First-principles data

low-density amorphous InGaZnO4 (5.24 g/cm³), Ga atom (bonded to 4 O; 3.73 Å from the defect) at an O vacancy holding one H (charge -1; as H on metal; the missing O was bonded to 2 In and 2 Zn; nearest metals In at 1.5 Å, In at 2.1 Å, Zn at 2.5 Å, Zn at 2.6 Å and Ga at 3.9 Å) / r²SCAN (remark: such values missed their lab check; a learned potential made the glass; metals trap two of the electrons, and in HSE06 such forms are almost never as stable as charge +1) / NQCC C_Q for Ga-71: 14.1 MHz / quadrupolar asymmetry parameter ηQ: 0.31
amorphous In-Ga-Zn oxide (In:Ga:Zn = 1:4:1), Ga atom (bonded to 5 O at 1.85 to 2.04 Å), defect-free, quenched sample 2 / HSE06 on r²SCAN geometries (remark: such values missed their lab check; a learned potential made the glass) / NQCC C_Q for Ga-71: -9.2 MHz
amorphous In-Ga-Zn oxide (In:Ga:Zn = 4:2:3), Ga atom (bonded to 4 O; 2.88 Å from the defect) at interstitial H (charge -1; as a hydroxyl; nearest metals In at 2.4 Å, In at 2.5 Å, Ga at 2.9 Å, Ga at 2.9 Å and In at 3.1 Å) / LAK on r²SCAN geometries (remark: such values missed their lab check; a learned potential made the glass; it may ionize in a larger cell; metals trap two of the electrons, and in HSE06 such forms are almost never as stable as charge +1; includes a lasting rearrangement of the glass) / NQCC C_Q for Ga-71: 21.9 MHz
amorphous indium gallium zinc oxide with an atomic ratio of In:Ga:Zn = 1:2:1, Ga atom (bonded to 4 O; 3.91 Å from the defect) at interstitial H (charge -1; as a hydroxyl; nearest metals Ga at 2.4 Å, In at 2.5 Å, Ga at 3.0 Å, In at 3.3 Å and Ga at 3.3 Å) / LAK on r²SCAN geometries (remark: such values missed their lab check; a learned potential made the glass; metals trap two of the electrons, and in HSE06 such forms are almost never as stable as charge +1; includes a lasting rearrangement of the glass; the sign means little, as η is near 1) / NQCC C_Q for Ga-71: 14.8 MHz
indium gallium oxide (amorphous, 1 In per 1 Ga), Ga atom (bonded to 5 O at 1.88 to 2.09 Å) (the lower in coupling of 2 such), defect-free, quenched sample 1 / r²SCAN (remark: such values missed their lab check; a learned potential made the glass) / NQCC C_Q for Ga-71: -19.2 MHz / quadrupolar asymmetry parameter ηQ: 0.23
amorphous indium gallium zinc oxide with an atomic ratio of In:Ga:Zn = 1:3:2, Ga atom (bonded to 5 O; 3.14 Å from the defect) at interstitial H (charge +1; as a hydroxyl; nearest metals Zn at 2.4 Å, In at 2.5 Å, In at 2.8 Å, Ga at 2.9 Å and Zn at 2.9 Å) / HSE06 on r²SCAN geometries (remark: such values missed their lab check; a learned potential made the glass; the sign means little, as η is near 1) / NQCC C_Q for Ga-71: -20.0 MHz
indium gallium oxide (amorphous, 1 In per 2 Ga), Ga atom (neighbours O at 1.81, 1.84, 1.86 and 1.91 Å; nearest metal Ga at 2.71 Å; 3.41 Å from the defect) at an O vacancy (charge +2; the missing O was bonded to 1 In and 2 Ga; nearest metals Ga at 2.1 Å, In at 2.1 Å, Ga at 2.2 Å, Ga at 2.6 Å and Ga at 3.4 Å) / r²SCAN (remark: such values missed their lab check; a learned potential made the glass; includes a lasting rearrangement of the glass) / NQCC C_Q for Ga-71: 29.5 MHz / quadrupolar asymmetry parameter ηQ: 0.29
amorphous indium gallium zinc oxide with an atomic ratio of In:Ga:Zn = 3:1:2, Ga atom (with a share of the trapped electrons; neighbours O at 1.88, 1.89 and 1.94 Å; nearest metal Zn at 2.75 Å; 1.46 Å from the defect) at an O vacancy (charge 0; the missing O was bonded to 2 In, 1 Ga and 1 Zn; nearest metals Ga at 1.5 Å, In at 1.9 Å, Zn at 2.0 Å, In at 2.6 Å and Ga at 3.0 Å) / LAK on r²SCAN geometries (remark: such values missed their lab check; a learned potential made the glass) / NQCC C_Q for Ga-71: 11.8 MHz / quadrupolar asymmetry parameter ηQ: 0.76
amorphous indium gallium zinc oxide with an atomic ratio of In:Ga:Zn = 10:1:1, Ga atom (bonded to 5 O; 2.81 Å from the defect) at interstitial H (charge -1; as a hydroxyl; nearest metals In at 2.6 Å, Ga at 2.6 Å, Ga at 2.8 Å, In at 2.8 Å and In at 3.1 Å) / LAK on r²SCAN geometries (remark: such values missed their lab check; a learned potential made the glass; it may ionize in a larger cell; metals trap two of the electrons, and in HSE06 such forms are almost never as stable as charge +1; includes a lasting rearrangement of the glass) / NQCC C_Q for Ga-71: 14.8 MHz
gallium zinc oxide (amorphous, 2 Ga per 1 Zn), Ga atom (bonded to 4 O; 3.35 Å from the defect) at an O vacancy (charge 0; the missing O was bonded to 3 Ga; nearest metals Ga at 1.4 Å, Ga at 1.6 Å, Ga at 2.3 Å, Ga at 3.4 Å and Zn at 3.4 Å) / LAK on r²SCAN geometries (remark: such values missed their lab check; a learned potential made the glass) / NQCC C_Q for Ga-71: 18.0 MHz
amorphous In-Ga-Zn oxide (In:Ga:Zn = 2:1:1), Ga atom (neighbours O at 1.88, 1.92, 1.97 and 1.98 Å; H at 1.78 Å; nearest metal Zn at 3.04 Å; 1.78 Å from the defect) at interstitial H (charge -1; as H on metal; nearest metals Ga at 1.8 Å, In at 2.0 Å, Zn at 2.5 Å, In at 3.1 Å and Ga at 3.2 Å) / LAK on r²SCAN geometries (remark: such values missed their lab check; a learned potential made the glass; usually not the lowest form at this charge; the sign means little, as η is near 1) / NQCC C_Q for Ga-71: 2.8 MHz / quadrupolar asymmetry parameter ηQ: 0.86
amorphous indium gallium zinc oxide with an atomic ratio of In:Ga:Zn = 1:1:4, Ga atom (bonded to 4 O; 3.85 Å from the defect) at an O vacancy (charge 0; the missing O was bonded to 1 In and 3 Zn; nearest metals Zn at 1.5 Å, Zn at 1.7 Å, In at 1.9 Å, Zn at 2.5 Å and Zn at 3.6 Å) / r²SCAN (remark: such values missed their lab check; a learned potential made the glass) / NQCC C_Q for Ga-71: -16.2 MHz / quadrupolar asymmetry parameter ηQ: 0.74
amorphous indium gallium zinc oxide with an atomic ratio of In:Ga:Zn = 1:3:6, Ga atom (bonded to 4 O; 3.85 Å from the defect) at an O vacancy holding two H (charge +2; as one H on metal and a hydroxyl; the missing O was bonded to 1 Ga and 3 Zn; nearest metals Ga at 1.8 Å, Zn at 2.1 Å, Zn at 2.3 Å, Zn at 2.8 Å and Zn at 3.3 Å) / HSE06 on r²SCAN geometries (remark: such values missed their lab check; a learned potential made the glass; the structure isn't a minimum in HSE06) / NQCC C_Q for Ga-71: 17.5 MHz
indium gallium oxide (amorphous, 1 In per 5 Ga), Ga atom (bonded to 6 O; 2.38 Å from the defect) at interstitial H (charge -1; as a hydroxyl; nearest metals Ga at 2.3 Å, Ga at 2.4 Å, In at 2.6 Å, Ga at 2.8 Å and Ga at 3.0 Å) / r²SCAN (remark: such values missed their lab check; a learned potential made the glass; metals trap two of the electrons, and in HSE06 such forms are almost never as stable as charge +1) / NQCC C_Q for Ga-71: 10.4 MHz / quadrupolar asymmetry parameter ηQ: 0.89
amorphous In-Ga oxide (In:Ga = 3:1), Ga atom (bonded to 4 O; 2.39 Å from the defect) at interstitial H (charge -1; as H on metal; nearest metals In at 1.8 Å, In at 2.0 Å, Ga at 2.4 Å, In at 2.9 Å and In at 3.5 Å) / LAK on r²SCAN geometries (remark: such values missed their lab check; a learned potential made the glass; usually not the lowest form at this charge; includes a lasting rearrangement of the glass) / NQCC C_Q for Ga-71: -13.3 MHz
gallium zinc oxide (amorphous, 1 Ga per 1 Zn), Ga atom (bonded to 4 O at 1.81 to 1.86 Å), defect-free, quenched sample 1 / r²SCAN (remark: such values missed their lab check; a learned potential made the glass) / NQCC C_Q for Ga-71: -8.8 MHz / quadrupolar asymmetry parameter ηQ: 0.81
indium gallium oxide (amorphous, 2 In per 1 Ga), Ga atom (bonded to 4 O; 2.51 Å from the defect) at an O vacancy holding one H (charge +1; as H on metal; the missing O was bonded to 1 In and 2 Ga; nearest metals Ga at 2.1 Å, Ga at 2.5 Å, In at 3.1 Å, Ga at 3.2 Å and Ga at 3.6 Å) / LAK on r²SCAN geometries (remark: such values missed their lab check; a learned potential made the glass) / NQCC C_Q for Ga-71: -19.0 MHz
amorphous Ga2O3, Ga atom (bonded to 4 O; 2.44 Å from the defect) at interstitial H (charge +1; as a hydroxyl; nearest metals Ga at 2.3 Å, Ga at 2.4 Å, Ga at 2.4 Å, Ga at 2.8 Å and Ga at 3.0 Å) / r²SCAN (remark: such values missed their lab check; a learned potential made the glass) / NQCC C_Q for Ga-71: -16.8 MHz / quadrupolar asymmetry parameter ηQ: 0.41
amorphous indium gallium zinc oxide with an atomic ratio of In:Ga:Zn = 2:2:1, Ga atom (bonded to 4 O; 3.23 Å from the defect) at interstitial H (charge +1; as a hydroxyl; nearest metals Ga at 2.3 Å, Zn at 2.6 Å, Ga at 2.9 Å, In at 3.1 Å and Ga at 3.2 Å) / HSE06 on r²SCAN geometries (remark: such values missed their lab check; a learned potential made the glass; includes a lasting rearrangement of the glass) / NQCC C_Q for Ga-71: 23.4 MHz
gallium zinc oxide (amorphous, 5 Ga per 1 Zn), Ga atom (with a share of the trapped electrons; neighbours O at 1.94, 1.96, 1.96 and 1.98 Å; nearest metal Ga at 2.58 Å; 1.76 Å from the defect) at an O vacancy (charge 0; the missing O was bonded to 2 Ga and 1 Zn; nearest metals Ga at 1.6 Å, Ga at 1.8 Å, Zn at 2.5 Å, Ga at 3.0 Å and Ga at 3.3 Å) / r²SCAN (remark: such values missed their lab check; a learned potential made the glass) / NQCC C_Q for Ga-71: 19.5 MHz / quadrupolar asymmetry parameter ηQ: 0.36
amorphous indium gallium zinc oxide with an atomic ratio of In:Ga:Zn = 2:3:1, Ga atom (bonded to 5 O; 2.56 Å from the defect) at interstitial H (charge -1; as H on metal; nearest metals Zn at 1.6 Å, Ga at 2.6 Å, Ga at 2.7 Å, Ga at 3.1 Å and Ga at 3.1 Å) / LAK on r²SCAN geometries (remark: such values missed their lab check; a learned potential made the glass; usually not the lowest form at this charge) / NQCC C_Q for Ga-71: -17.6 MHz
amorphous indium gallium zinc oxide with an atomic ratio of In:Ga:Zn = 1:1:2, Ga atom (bonded to 4 O; 2.60 Å from the defect) at interstitial H (charge -1; as H on metal; nearest metals Zn at 1.7 Å, In at 2.1 Å, Zn at 2.3 Å, Ga at 2.6 Å and In at 3.2 Å) / HSE06 on r²SCAN geometries (remark: such values missed their lab check; a learned potential made the glass; usually not the lowest form at this charge) / NQCC C_Q for Ga-71: -13.0 MHz
amorphous indium gallium zinc oxide with an atomic ratio of In:Ga:Zn = 2:1:2, Ga atom (bonded to 4 O at 1.81 to 1.91 Å), defect-free, quenched sample 1 / HSE06 on r²SCAN geometries (remark: such values missed their lab check; a learned potential made the glass) / NQCC C_Q for Ga-71: -14.8 MHz